crystal & symmetry & method & remark & result \\
\hline
NiCu & Pm-3m & AM05 & - & calculated band gap 0.0 eV \\
Rb4SeTe & R-3m, No. 166 & PBEsol & - & lowest optical phonon at the zone centre (negative if imaginary) 35.69 cm⁻¹; mean electronic relative permittivity 3.479; long-wavelength refractive index (mean over directions) 1.865; birefringence (extraordinary less ordinary index) 0.001 \\
CoNi3Pd2 & P2/m, No. 10 & HSE06 & doubtful & lowest optical phonon at the zone centre (negative if imaginary) 74.83 cm⁻¹ \\
In3GaAs2Sb2 & C2/m, No. 12 & PET-OMat-S (machine-learned potential) & without LO-TO splitting & top optical phonon 151 cm-1 \\